Simulation summary

At the PBEsol level, HfCrIr2 [P2/m] shows an average distance from the Hf site to its 12 nearest neighbors of 2.876 Å.

According to r²SCAN, Ir$_{4}$Co$_{4}$RhHf$_{3}$ [#10] has an average distance from the Hf site to its 12 nearest neighbors of 2.745 Å.